DFT results

Ba6Pt2Zn (#12) / r2SCAN meta-GGA / D_calc: 5.26 g/cm³ / E_compound − E_competing phases: 106 meV/atom / cohesion energy: 3.22 eV atom⁻¹ / electronic density of states at the Fermi level N(EF): 0.89 per eV per atom
Ni3Sb4Zr3 (#220) / DFT (PBEsol) / D_calc: 8.50 g/cm³ / E_compound − E_competing phases: -31 meV/atom
Te2TlTm (#166) / r2SCAN meta-GGA / D_calc: 7.65 g/cm³ / E_compound − E_competing phases: -55 meV/atom [measured: density = 7.58 g/cm³ (α-NaFeO2 type, X-ray density)]
CaGe2Ir2 (#139) / r2SCAN meta-GGA / D_calc: 10.55 g/cm³ / E_compound − E_competing phases: -99 meV/atom / cohesion energy: 5.54 eV atom⁻¹ / electronic density of states at the Fermi level N(EF): 0.25 per eV per atom
SbTl12 (#204) / r2SCAN meta-GGA / D_calc: 10.61 g/cm³ / E_compound − E_competing phases: 30 meV/atom / cohesion energy: 2.10 eV atom⁻¹ / electronic density of states at the Fermi level N(EF): 0.51 per eV per atom
MgO3Pb2 (#62) / r2SCAN meta-GGA / D_calc: 7.90 g/cm³ / E_compound − E_competing phases: 91 meV/atom / cohesion energy: 4.36 eV atom⁻¹
AgGaS3Zn (#8) / r2SCAN meta-GGA / D_calc: 4.49 g/cm³ / E_compound − E_competing phases: 22 meV/atom / cohesion energy: 3.39 eV atom⁻¹
rhombohedral Sb / r2SCAN+rVV10 / D_calc: 6.59 g/cm³ / E_compound − E_competing phases: 0 meV/atom / cohesion energy: 2.80 eV atom⁻¹ / electronic density of states at the Fermi level N(EF): 0.07 per eV per atom [measured: density = 6.684 g/cm³ (metallic, hexagonal), cohesive energy = 2.72 eV per atom (heat of atomization)]
MnO6PdSe (#163) / r2SCAN+U / D_calc: 5.70 g/cm³ / E_compound − E_competing phases: 77 meV/atom
CuNa4O3 (#9) / r2SCAN+U / D_calc: 2.93 g/cm³ / E_compound − E_competing phases: 29 meV/atom
B3NbZr (#63) / r2SCAN meta-GGA / D_calc: 6.70 g/cm³ / E_compound − E_competing phases: 25 meV/atom / cohesion energy: 7.09 eV atom⁻¹ / electronic density of states at the Fermi level N(EF): 0.15 per eV per atom
Pt2Sc (#227) / r2SCAN meta-GGA / D_calc: 13.87 g/cm³ / E_compound − E_competing phases: 206 meV/atom / cohesion energy: 6.14 eV atom⁻¹ / electronic density of states at the Fermi level N(EF): 0.82 per eV per atom
Ge2PtSr (#63) / r2SCAN meta-GGA / D_calc: 8.23 g/cm³ / E_compound − E_competing phases: 66 meV/atom / cohesion energy: 4.53 eV atom⁻¹ / electronic density of states at the Fermi level N(EF): 0.33 per eV per atom
NaO4SiY (#62) / r2SCAN meta-GGA / D_calc: 3.70 g/cm³ / E_compound − E_competing phases: -32 meV/atom / cohesion energy: 6.24 eV atom⁻¹
Cr2O6V (#136) / r2SCAN meta-GGA / D_calc: 4.84 g/cm³ / E_compound − E_competing phases: 34 meV/atom / cohesion energy: 5.55 eV atom⁻¹ / electronic density of states at the Fermi level N(EF): 0.16 per eV per atom
Ba6Bi3O2 (#139) / r2SCAN+rVV10 / D_calc: 6.17 g/cm³ / E_compound − E_competing phases: 64 meV/atom / cohesion energy: 4.20 eV atom⁻¹ / electronic density of states at the Fermi level N(EF): 0.54 per eV per atom
Er3NTl (#221) / r2SCAN meta-GGA / D_calc: 11.33 g/cm³ / E_compound − E_competing phases: -72 meV/atom / electronic density of states at the Fermi level N(EF): 0.36 per eV per atom
alpha-Cl2Zn / r2SCAN meta-GGA / D_calc: 2.92 g/cm³ / E_compound − E_competing phases: -747 meV/atom / cohesion energy: 2.74 eV atom⁻¹ [measured: density = 2.91 g/cm³ (α); Cl2Zn (phase not stated): cohesive energy = 789.14 kJ/mol (atomisation enthalpy at 298 K)]
Cd3Cu (#136) / r2SCAN meta-GGA / D_calc: 8.30 g/cm³ / E_compound − E_competing phases: 10 meV/atom / cohesion energy: 1.77 eV atom⁻¹ / electronic density of states at the Fermi level N(EF): 0.28 per eV per atom
CaSc2Te4 (#10) / r2SCAN meta-GGA / D_calc: 4.78 g/cm³ / E_compound − E_competing phases: 14 meV/atom / cohesion energy: 4.31 eV atom⁻¹
Fe4Li3NiO8 (#115) / r2SCAN+U / D_calc: 4.94 g/cm³ / E_compound − E_competing phases: 55 meV/atom
Al6IrO12 (#148) / r2SCAN meta-GGA / D_calc: 5.29 g/cm³ / E_compound − E_competing phases: 153 meV/atom / cohesion energy: 5.92 eV atom⁻¹
rucklidgeite (PbBi2Te4) (R-3m) / r2SCAN+rVV10 / D_calc: 7.78 g/cm³ / E_compound − E_competing phases: -2 meV/atom / cohesion energy: 2.94 eV atom⁻¹ [measured: density = 7.93 g/cm³ (trigonal, X-ray density)]
MnZrO3 (R3c) / r2SCAN+U / D_calc: 5.28 g/cm³ / E_compound − E_competing phases: 28 meV/atom